Computed values

At the DFT (LDA) level, Hg2AsI in R3m shows a DOS within ~0.2 eV of EF of 0.097 states/eV per atom.
At the DFT-PBE level, the (0001) surface of karelianite (V2O3) (film thickness 4.8 Å) shows a DOS within ~0.2 eV of EF of 0.651 states/eV per atom, a spin polarization near the Fermi level of 97.19 % and a largest atomic spin magnetic moment of 1.898 μB.
According to DFT-r2SCAN, cubic NbC(001) surface (film thickness 9.0 Å) has a DOS within ~0.2 eV of EF of 0.371 states/eV per atom.
At the WC level, the (010) surface of Pt2Si in Pnma (3.6 Å film) (remark: doubtful) shows a DOS within ~0.2 eV of EF of 0.397 states/eV per atom.
At the DFT (LDA) level, hcp Ru(0001) surface in P63/mmc (film thickness 12.9 Å) shows a DOS within ~0.2 eV of EF of 1.026 states/eV per atom.
At the rev-vdW-DF2 level, a sheet of CrWSn2S8 in Pmm2 (thickness 1 layer) shows a DOS within ~0.2 eV of EF of 0.420 states/eV per atom.
According to DFT-PBE, Ta2HfV2C5(010) surface in Immm (film thickness 6.6 Å) has a DOS within ~0.2 eV of EF of 0.321 states/eV per atom.
At the DFT-PBEsol level, Fe2BaPAs(100) surface in I4mm (film thickness 7.7 Å) (remark: doubtful) shows a DOS within ~0.2 eV of EF of 1.451 states/eV per atom.
At the PBEsol+D3(BJ) level, GaLi2 in Cmcm shows a DOS within ~0.2 eV of EF of 0.233 states/eV per atom.
At the DFT-PBE level, the (010) surface of CrTaO4 in Cmmm (9.8 Å film) shows a DOS within ~0.2 eV of EF of 0.135 states/eV per atom, a spin polarization near the Fermi level of 99.99 % and a largest atomic spin magnetic moment of 3.027 μB.
At the DFT-PBE level, Co(001) surface in Fm-3m (film thickness 14.1 Å) shows a DOS within ~0.2 eV of EF of 1.186 states/eV per atom, a spin polarization near the Fermi level of -75.20 % and a largest atomic spin magnetic moment of 1.847 μB.
According to DFT-r2SCAN, TiMoGe2Si2 in F222 has a DOS within ~0.2 eV of EF of 0.425 states/eV per atom.
According to DFT-PBEsol, MoTiN2 in P-3m1 (remark: doubtful) has a DOS within ~0.2 eV of EF of 0.290 states/eV per atom.
At the PBE+D3(BJ) level, Al2Ba3Si2(100) surface in Immm (film thickness 10.6 Å) shows a DOS within ~0.2 eV of EF of 0.923 states/eV per atom.
At the rev-vdW-DF2 level, a sheet of CoTe2 in P-3m1 (2 layers) shows a DOS within ~0.2 eV of EF of 0.575 states/eV per atom.
At the DFT (LDA) level, CuAl(100) surface in C2/m (film thickness 11.3 Å) (remark: doubtful) shows a DOS within ~0.2 eV of EF of 0.358 states/eV per atom.
At the DFT-PBE level, the (010) surface of CoAuSi2 in Pmn21 (5.5 Å film) shows a DOS within ~0.2 eV of EF of 0.757 states/eV per atom.
According to DFT-PBE, ZnCuSSe(11-20) surface in P3m1 (film thickness 5.7 Å) has a DOS within ~0.2 eV of EF of 0.813 states/eV per atom.
According to PBE+rVV10L, WMoN2 in Pnnm has a DOS within ~0.2 eV of EF of 0.416 states/eV per atom.
At the DFT-PBE level, a (11-20) film of ordered Hf0.5Zr0.5 (roughly 10 Å in thickness, outermost Hf sites occupied by Al) shows a DOS within ~0.2 eV of EF of 1.227 states/eV per atom.
At the DFT-PBE level, the (11-20) surface of trigonal BaSi2 in P-3m1 (12.2 Å film) shows a DOS within ~0.2 eV of EF of 0.310 states/eV per atom.
At the DFT (LDA) level, Heusler AlMn2V(110) surface in Fm-3m (film thickness 6.2 Å) (remark: doubtful) shows a DOS within ~0.2 eV of EF of 1.068 states/eV per atom, a spin polarization near the Fermi level of -24.00 % and a largest atomic spin magnetic moment of 2.496 μB.
At the rev-vdW-DF2 level, a (010) film of TiNi (~10 Å thick) shows a DOS within ~0.2 eV of EF of 1.027 states/eV per atom.
At the DFT (LDA) level, FeB-type HfSi(100) surface (film thickness 6.8 Å) shows a DOS within ~0.2 eV of EF of 0.476 states/eV per atom.
At the DFT-PBEsol level, ordered Ta0.5Nb0.5As0.5P0.5(100) surface in Imm2 (film thickness 6.7 Å) shows a DOS within ~0.2 eV of EF of 0.536 states/eV per atom.
At the r2SCAN+rVV10 level, the (111) surface of W in Im-3m (3.6 Å film) shows a DOS within ~0.2 eV of EF of 1.500 states/eV per atom.
At the DFT-PBEsol level, NiPtGeSi(010) surface in Pmc21 (film thickness 11.8 Å) shows a DOS within ~0.2 eV of EF of 0.472 states/eV per atom.
At the DFT-r2SCAN level, Ni2RuSi6(100) surface in I4/mmm (film thickness 7.8 Å) shows a DOS within ~0.2 eV of EF of 0.397 states/eV per atom.
At the DFT (LDA) level, ordered Al0.75In0.25(100) surface in I4/mmm (film thickness 8.4 Å) shows a DOS within ~0.2 eV of EF of 0.465 states/eV per atom.
At the DFT-PBE level, NbSiAs in P4/nmm shows a DOS within ~0.2 eV of EF of 0.196 states/eV per atom.
According to DFT-PBEsol, the (001) surface of ZnPt in P213 (7.3 Å film) has a DOS within ~0.2 eV of EF of 0.373 states/eV per atom.
At the rev-vdW-DF2 level, a sheet of FePTe3 in C2/m (2 monolayers) (remark: doubtful: the average over energy may be far from the value at the Fermi level itself, and can even change the other way) shows a DOS within ~0.2 eV of EF of 0.459 states/eV per atom.